Simulation summary

HSE06 ΔSCF on r2SCAN+rVV10 geometries predicts that a surface Ga atom (bonded to 3 O, and to C of the adsorbate; 0.8 Å below the adsorbate-free surface's top heavy atom) beside the adsorbed product of the step AlMe2* → AlMe* + Me* (earlier: AlMe3 monomer dissociates at its bond to Me) on pristine surface of amorphous InGaZnO$_{4}$ (adsorbed at a surface density of 0.86 × 10¹⁴ per cm²) (remark: its lab check passed, but had no case like this; one small patch, and a learned potential made the glass; the product may have lower forms) has a Ga 2p3/2 core-level shift with respect to the substrate line of -0.02 eV.